Calculated properties

Crystal & Symmetry & Theory & Critical temperature Tc (Coulomb pseudopotential μ* = 0.10) [K] & Critical temperature Tc (Coulomb pseudopotential μ* = 0.16) [K] \\
\hline
BaCuAl2 & Cmcm, No. 63 & r2SCAN & 0.92 & 0.17 \\